First-principles data

isolated neutral He–Mo atom pair, lowest electronic state found, classical scattering, repulsive part of the potential, He projectile on a stationary Mo target, lab-frame energy
functional: scalar-relativistic r2SCAN
remark: not checked against measurements
nuclear stopping cross section (at 104 eV): 12.9 eV Å²
nuclear stopping cross section (at 313 eV): 19.5 eV Å²
nuclear stopping cross section (at 1042 eV): 26.0 eV Å²
nuclear stopping cross section (at 3125 eV): 27.0 eV Å²

isolated neutral Ar–Pd atom pair, lowest electronic state found, classical scattering, repulsive part of the potential, Pd projectile on a stationary Ar target, lab-frame energy
functional: scalar-relativistic r2SCAN
remark: not checked against measurements
nuclear stopping cross section (at 366 eV): 562 eV Å²
nuclear stopping cross section (at 1099 eV): 1050 eV Å²
nuclear stopping cross section (at 3664 eV): 1900 eV Å²
nuclear stopping cross section (at 10992 eV): 2780 eV Å²

isolated neutral O–Au atom pair, lowest electronic state found, classical scattering, repulsive part of the potential, O projectile on a stationary Au target, lab-frame energy
functional: scalar-relativistic r2SCAN
remark: not checked against measurements
nuclear stopping cross section (at 108 eV): 45.0 eV Å²
nuclear stopping cross section (at 324 eV): 83.3 eV Å²
nuclear stopping cross section (at 1081 eV): 146 eV Å²
nuclear stopping cross section (at 3244 eV): 213 eV Å²

isolated neutral Ge–Hf atom pair, lowest electronic state found, classical scattering, repulsive part of the potential, Ge projectile on a stationary Hf target, lab-frame energy
functional: scalar-relativistic r2SCAN
remark: not checked against measurements
nuclear stopping cross section (at 141 eV): 263 eV Å²
nuclear stopping cross section (at 422 eV): 505 eV Å²
nuclear stopping cross section (at 1407 eV): 954 eV Å²
nuclear stopping cross section (at 4221 eV): 1610 eV Å²

an isolated pair of neutral Li and Cr atoms, lowest electronic state found, classical scattering by the repulsive part of the potential, Cr striking Li at rest, by laboratory energy
functional: scalar-relativistic r2SCAN
remark: not checked against measurements
nuclear stopping cross section (at 849 eV): 271 eV Å²
nuclear stopping cross section (at 2548 eV): 393 eV Å²
nuclear stopping cross section (at 8492 eV): 524 eV Å²
nuclear stopping cross section (at 25477 eV): 575 eV Å²

isolated neutral Sb–Xe atom pair, lowest electronic state found, classical scattering, repulsive part of the potential, Xe projectile on a stationary Sb target, lab-frame energy
functional: scalar-relativistic r2SCAN
remark: not checked against measurements
nuclear stopping cross section (at 208 eV): 646 eV Å²
nuclear stopping cross section (at 623 eV): 1200 eV Å²
nuclear stopping cross section (at 2078 eV): 2240 eV Å²
nuclear stopping cross section (at 6235 eV): 3560 eV Å²

isolated neutral Cl–Sn atom pair, lowest electronic state found, classical scattering, repulsive part of the potential, Sn projectile on a stationary Cl target, lab-frame energy
functional: scalar-relativistic r2SCAN
remark: not checked against measurements
nuclear stopping cross section (at 435 eV): 667 eV Å²
nuclear stopping cross section (at 1305 eV): 1190 eV Å²
nuclear stopping cross section (at 4349 eV): 2070 eV Å²
nuclear stopping cross section (at 13046 eV): 3020 eV Å²

isolated neutral Ni–Lu atom pair, lowest electronic state found, classical scattering, repulsive part of the potential, Ni projectile on a stationary Lu target, lab-frame energy
functional: scalar-relativistic r2SCAN
remark: not checked against measurements
nuclear stopping cross section (at 134 eV): 196 eV Å²
nuclear stopping cross section (at 401 eV): 389 eV Å²
nuclear stopping cross section (at 1335 eV): 768 eV Å²
nuclear stopping cross section (at 4006 eV): 1290 eV Å²

an isolated pair of neutral I and Ir atoms, lowest electronic state found, classical scattering by the repulsive part of the potential, Ir striking I at rest, by laboratory energy
functional: scalar-relativistic r2SCAN
remark: not checked against measurements
nuclear stopping cross section (at 251 eV): 688 eV Å²
nuclear stopping cross section (at 754 eV): 1380 eV Å²
nuclear stopping cross section (at 2515 eV): 2660 eV Å²
nuclear stopping cross section (at 7544 eV): 4500 eV Å²

an isolated pair of neutral Ar and Tl atoms, lowest electronic state found, classical scattering by the repulsive part of the potential, Ar striking Tl at rest, by laboratory energy
functional: scalar-relativistic r2SCAN
remark: not checked against measurements
nuclear stopping cross section (at 120 eV): 156 eV Å²
nuclear stopping cross section (at 359 eV): 282 eV Å²
nuclear stopping cross section (at 1195 eV): 505 eV Å²
nuclear stopping cross section (at 3586 eV): 778 eV Å²

isolated neutral Y–In atom pair, lowest electronic state found, classical scattering, repulsive part of the potential, Y projectile on a stationary In target, lab-frame energy
functional: scalar-relativistic r2SCAN
remark: not checked against measurements
nuclear stopping cross section (at 177 eV): 459 eV Å²
nuclear stopping cross section (at 532 eV): 851 eV Å²
nuclear stopping cross section (at 1774 eV): 1590 eV Å²
nuclear stopping cross section (at 5323 eV): 2530 eV Å²

isolated neutral Ca–Nb atom pair, lowest electronic state found, classical scattering, repulsive part of the potential, Ca projectile on a stationary Nb target, lab-frame energy
functional: scalar-relativistic r2SCAN
remark: not checked against measurements
nuclear stopping cross section (at 143 eV): 244 eV Å²
nuclear stopping cross section (at 429 eV): 447 eV Å²
nuclear stopping cross section (at 1431 eV): 781 eV Å²
nuclear stopping cross section (at 4294 eV): 1140 eV Å²

an isolated pair of neutral S and Sr atoms, lowest electronic state found, classical scattering by the repulsive part of the potential, Sr striking S at rest, by laboratory energy
functional: scalar-relativistic r2SCAN
remark: not checked against measurements
nuclear stopping cross section (at 373 eV): 598 eV Å²
nuclear stopping cross section (at 1120 eV): 1050 eV Å²
nuclear stopping cross section (at 3733 eV): 1670 eV Å²
nuclear stopping cross section (at 11199 eV): 2380 eV Å²

isolated neutral Se–Zr atom pair, lowest electronic state found, classical scattering, repulsive part of the potential, Zr projectile on a stationary Se target, lab-frame energy
functional: scalar-relativistic r2SCAN
remark: not checked against measurements
nuclear stopping cross section (at 216 eV): 499 eV Å²
nuclear stopping cross section (at 647 eV): 920 eV Å²
nuclear stopping cross section (at 2155 eV): 1610 eV Å²
nuclear stopping cross section (at 6465 eV): 2580 eV Å²

isolated neutral Ge–I atom pair, lowest electronic state found, classical scattering, repulsive part of the potential, I projectile on a stationary Ge target, lab-frame energy
functional: scalar-relativistic r2SCAN
remark: not checked against measurements
nuclear stopping cross section (at 275 eV): 618 eV Å²
nuclear stopping cross section (at 824 eV): 1160 eV Å²
nuclear stopping cross section (at 2747 eV): 2150 eV Å²
nuclear stopping cross section (at 8242 eV): 3370 eV Å²

isolated neutral C–Nb atom pair, lowest electronic state found, classical scattering, repulsive part of the potential, Nb projectile on a stationary C target, lab-frame energy
functional: scalar-relativistic r2SCAN
remark: not checked against measurements
nuclear stopping cross section (at 874 eV): 428 eV Å²
nuclear stopping cross section (at 2621 eV): 767 eV Å²
nuclear stopping cross section (at 8735 eV): 1190 eV Å²
nuclear stopping cross section (at 26205 eV): 1560 eV Å²

isolated neutral N–W atom pair, lowest electronic state found, classical scattering, repulsive part of the potential, W projectile on a stationary N target, lab-frame energy
functional: scalar-relativistic r2SCAN
remark: not checked against measurements
nuclear stopping cross section (at 1412 eV): 489 eV Å²
nuclear stopping cross section (at 4237 eV): 924 eV Å²
nuclear stopping cross section (at 14125 eV): 1590 eV Å²
nuclear stopping cross section (at 42375 eV): 2280 eV Å²

isolated neutral F–Ar atom pair, lowest electronic state found, classical scattering, repulsive part of the potential, F projectile on a stationary Ar target, lab-frame energy
functional: scalar-relativistic r2SCAN
remark: not checked against measurements
nuclear stopping cross section (at 148 eV): 140 eV Å²
nuclear stopping cross section (at 443 eV): 245 eV Å²
nuclear stopping cross section (at 1476 eV): 371 eV Å²
nuclear stopping cross section (at 4427 eV): 442 eV Å²

isolated neutral Rb–Te atom pair, lowest electronic state found, classical scattering, repulsive part of the potential, Te projectile on a stationary Rb target, lab-frame energy
functional: scalar-relativistic r2SCAN
remark: not checked against measurements
nuclear stopping cross section (at 249 eV): 675 eV Å²
nuclear stopping cross section (at 748 eV): 1230 eV Å²
nuclear stopping cross section (at 2493 eV): 2220 eV Å²
nuclear stopping cross section (at 7479 eV): 3490 eV Å²

an isolated pair of neutral Se and Ag atoms, lowest electronic state found, classical scattering by the repulsive part of the potential, Se striking Ag at rest, by laboratory energy
functional: scalar-relativistic r2SCAN
remark: not checked against measurements
nuclear stopping cross section (at 173 eV): 380 eV Å²
nuclear stopping cross section (at 520 eV): 745 eV Å²
nuclear stopping cross section (at 1732 eV): 1390 eV Å²
nuclear stopping cross section (at 5196 eV): 2170 eV Å²

isolated neutral Si–V atom pair, lowest electronic state found, classical scattering, repulsive part of the potential, Si projectile on a stationary V target, lab-frame energy
functional: scalar-relativistic r2SCAN
remark: not checked against measurements
nuclear stopping cross section (at 155 eV): 219 eV Å²
nuclear stopping cross section (at 465 eV): 388 eV Å²
nuclear stopping cross section (at 1551 eV): 581 eV Å²
nuclear stopping cross section (at 4654 eV): 779 eV Å²

an isolated pair of neutral N and Ca atoms, lowest electronic state found, classical scattering by the repulsive part of the potential, Ca striking N at rest, by laboratory energy
functional: scalar-relativistic r2SCAN
remark: not checked against measurements
nuclear stopping cross section (at 386 eV): 297 eV Å²

isolated neutral Ge–Pb atom pair, lowest electronic state found, classical scattering, repulsive part of the potential, Ge projectile on a stationary Pb target, lab-frame energy
functional: scalar-relativistic r2SCAN
remark: not checked against measurements
nuclear stopping cross section (at 135 eV): 253 eV Å²
nuclear stopping cross section (at 405 eV): 498 eV Å²
nuclear stopping cross section (at 1351 eV): 954 eV Å²
nuclear stopping cross section (at 4052 eV): 1570 eV Å²

isolated neutral Co–Lu atom pair, lowest electronic state found, classical scattering, repulsive part of the potential, Co projectile on a stationary Lu target, lab-frame energy
functional: scalar-relativistic r2SCAN
remark: not checked against measurements
nuclear stopping cross section (at 134 eV): 192 eV Å²
nuclear stopping cross section (at 401 eV): 384 eV Å²
nuclear stopping cross section (at 1337 eV): 760 eV Å²
nuclear stopping cross section (at 4010 eV): 1270 eV Å²